We ran r²SCAN+rVV10 with HSE06 band edges on iron on the gallium site in AlGaSe₅Sr₂ (Cmc2₁) and found that its ZPL energy for hole capture by the -1 charge state is 1.44 eV, its relaxation energy E_rel (hole capture, initial charge -1) is 0.37 eV, its mean phonon energy of the q → q + 1 hole-capture transition with q = -1 is 23 meV, its Huang–Rhys factor (lower bound) for hole capture in the -1 charge state is 16.0, its classical barrier for nonradiative hole capture in charge state -1 is 0.78 eV and its emission peak energy for radiative hole capture in charge state -1 is 1.07 eV.

We ran r²SCAN+rVV10 with HSE06 band edges on a germanium-on-indium antisite defect in CuGeInSe₄ (I4̄) and found that its ZPL energy for hole capture by the 0 charge state is 1.22 eV, its relaxation energy E_rel (hole capture, initial charge 0) is 0.30 eV, its mean phonon energy of the q → q + 1 hole-capture transition with q = 0 is 19 meV, its Huang–Rhys factor (lower bound) for hole capture in the 0 charge state is 15.6, its classical barrier for nonradiative hole capture in charge state 0 is 0.69 eV and its emission peak energy for radiative hole capture in charge state 0 is 0.91 eV.

When sodium on the tungsten site in 2H-Se₂W (P6₃/mmc) is calculated with r²SCAN+rVV10 with HSE06 band edges, the ZPL energy for hole capture by the -2 charge state is 0.91 eV, the relaxation energy E_rel (hole capture, initial charge -2) is 0.06 eV, the emission peak energy for radiative hole capture in charge state -2 is 0.85 eV and the full width at half maximum of the emission band at 300 K for hole capture at charge -2 is 0.13 eV.

We ran HSE06 on Zn on Al's site in alpha-Al2O3 (R-3c) (remark: further charges may be stable) and found that its E_ZPL (electron capture, initial charge 0) is 7.03 eV, its lattice reorganization energy λ (e⁻ capture, initial q = 0) is 0.81 eV, its ⟨ħω⟩ (e⁻ capture, initial q = 0) is 85 meV, its Huang–Rhys factor (lower bound) for electron capture in the 0 charge state is 9.5, its classical activation energy for non-radiative electron capture by a centre of charge 0 is 11.89 eV and its vertical emission energy for radiative electron capture by the 0 state is 6.22 eV.